DFT results

Task: estimate the optB86b-vdW result for a two-dimensional (2D) nanosheet of SnSTe (parallel-stacked bilayer, Te on top of S).
Answer: density of states within about 0.2 eV of the Fermi energy 0.436 states/eV per atom and interlayer binding energy of the bilayer 0.246 J/m^2